First-principles data

r²SCAN predicts that rhodium scandium sulfide (RhSc3S6) [R-3] has a mean electron effective mass of 0.94 m_e.